{"compound": "cubic Y₂PdZn", "space_group": "Fm-3m", "method": "DFT (r2SCAN)", "single-crystal elastic constant C11 [GPa]": 122, "single-crystal elastic constant C12 [GPa]": 59.6, "single-crystal elastic constant C44 [GPa]": 33.0}
{"compound": "orthorhombic CsPrHgSe₃", "space_group": "Cmcm", "method": "r2SCAN+rVV10", "single-crystal elastic constant C11 [GPa]": 59.5, "single-crystal elastic constant C12 [GPa]": 16.5, "single-crystal elastic constant C13 [GPa]": 11.0, "single-crystal elastic constant C22 [GPa]": 31.8, "single-crystal elastic constant C23 [GPa]": 11.0, "single-crystal elastic constant C33 [GPa]": 77.1}
{"compound": "hexagonal Zr₂CrAl₃", "space_group": "P6₃/mmc", "method": "DFT (r2SCAN)", "single-crystal elastic constant C11 [GPa]": 228, "single-crystal elastic constant C12 [GPa]": 55.5, "single-crystal elastic constant C13 [GPa]": 60.7, "single-crystal elastic constant C33 [GPa]": 232, "single-crystal elastic constant C44 [GPa]": 96.2}
{"compound": "Nd₂NiMnO₆ double perovskite", "method": "r2SCAN+U", "single-crystal elastic constant C44 [GPa]": 99.7, "single-crystal elastic constant C55 [GPa]": 90.5, "single-crystal elastic constant C66 [GPa]": 94.9, "single-crystal elastic constant C15 [GPa]": 1.6, "single-crystal elastic constant C25 [GPa]": -7.3, "single-crystal elastic constant C35 [GPa]": 6.8}
{"compound": "rhombohedral Sc₄Rh₂PdZn", "space_group": "R-3m", "method": "DFT (r2SCAN)", "single-crystal elastic constant C11 [GPa]": 184, "single-crystal elastic constant C12 [GPa]": 95.2, "single-crystal elastic constant C13 [GPa]": 90.6, "single-crystal elastic constant C33 [GPa]": 188, "single-crystal elastic constant C44 [GPa]": 44.3, "single-crystal elastic constant C14 [GPa]": -3.9}
{"compound": "triclinic BaBS₃", "space_group": "P1", "method": "r2SCAN+rVV10", "single-crystal elastic constant C24 [GPa]": 0.5, "single-crystal elastic constant C25 [GPa]": -3.9, "single-crystal elastic constant C26 [GPa]": 8.3, "single-crystal elastic constant C34 [GPa]": -1.1, "single-crystal elastic constant C35 [GPa]": -5.7, "single-crystal elastic constant C36 [GPa]": 2.5}
{"compound": "monoclinic CsZnInCl₄", "space_group": "P2₁/m", "method": "r2SCAN+rVV10", "single-crystal elastic constant C44 [GPa]": 2.9, "single-crystal elastic constant C55 [GPa]": 5.4, "single-crystal elastic constant C66 [GPa]": 2.9, "single-crystal elastic constant C15 [GPa]": 2.0, "single-crystal elastic constant C25 [GPa]": 0.3, "single-crystal elastic constant C35 [GPa]": -1.3}
{"compound": "orthorhombic Eu₂Pb", "space_group": "Pnma", "method": "DFT (r2SCAN)", "single-crystal elastic constant C11 [GPa]": 26.7, "single-crystal elastic constant C12 [GPa]": 21.2, "single-crystal elastic constant C13 [GPa]": 7.7, "single-crystal elastic constant C22 [GPa]": 58.9, "single-crystal elastic constant C23 [GPa]": 34.0, "single-crystal elastic constant C33 [GPa]": 50.1}
{"compound": "Ca5Sn2N6", "space_group": "C2/m", "method": "DFT (r2SCAN)", "single-crystal elastic constant C11 [GPa]": 140, "single-crystal elastic constant C12 [GPa]": 43.7, "single-crystal elastic constant C13 [GPa]": 47.7, "single-crystal elastic constant C22 [GPa]": 163, "single-crystal elastic constant C23 [GPa]": 37.7, "single-crystal elastic constant C33 [GPa]": 173}
{"compound": "triclinic Ca₂Zn₇F₁₈", "space_group": "P-1", "method": "DFT (r2SCAN)", "single-crystal elastic constant C45 [GPa]": 4.8, "single-crystal elastic constant C46 [GPa]": -2.9, "single-crystal elastic constant C56 [GPa]": -2.6}
{"compound": "Sc3AgGa2", "space_group": "P-3m1", "method": "DFT (r2SCAN)", "single-crystal elastic constant C11 [GPa]": 156, "single-crystal elastic constant C12 [GPa]": 62.0, "single-crystal elastic constant C13 [GPa]": 43.8, "single-crystal elastic constant C33 [GPa]": 172, "single-crystal elastic constant C44 [GPa]": 29.5, "single-crystal elastic constant C14 [GPa]": -23.2}
{"compound": "monoclinic Sr₂NiIn₂", "space_group": "C2/m", "method": "DFT (r2SCAN)", "single-crystal elastic constant C46 [GPa]": 3.1}
{"compound": "Cu2AsSe2S", "space_group": "Cmc21", "method": "DFT (r2SCAN)", "single-crystal elastic constant C44 [GPa]": 6.5, "single-crystal elastic constant C55 [GPa]": 20.7, "single-crystal elastic constant C66 [GPa]": 7.0}
{"compound": "C13H11N3O", "space_group": "P-1", "method": "r2SCAN+rVV10", "single-crystal elastic constant C11 [GPa]": 22.7, "single-crystal elastic constant C12 [GPa]": 10.8, "single-crystal elastic constant C13 [GPa]": 8.2, "single-crystal elastic constant C22 [GPa]": 17.5, "single-crystal elastic constant C23 [GPa]": 11.9, "single-crystal elastic constant C33 [GPa]": 34.8}
{"compound": "monoclinic In(NH₃)(NH₂)F₂", "space_group": "P2₁/c", "method": "r2SCAN+rVV10", "single-crystal elastic constant C44 [GPa]": 17.1, "single-crystal elastic constant C55 [GPa]": 26.7, "single-crystal elastic constant C66 [GPa]": 15.1, "single-crystal elastic constant C15 [GPa]": 3.2, "single-crystal elastic constant C25 [GPa]": 10.5, "single-crystal elastic constant C35 [GPa]": 4.4}
{"compound": "triclinic Zn₆VO₄(PO₄)₃", "space_group": "P1", "method": "DFT (r2SCAN)", "single-crystal elastic constant C11 [GPa]": 79.9, "single-crystal elastic constant C12 [GPa]": 21.6, "single-crystal elastic constant C13 [GPa]": 27.9, "single-crystal elastic constant C22 [GPa]": 53.0, "single-crystal elastic constant C23 [GPa]": 14.5, "single-crystal elastic constant C33 [GPa]": 65.4}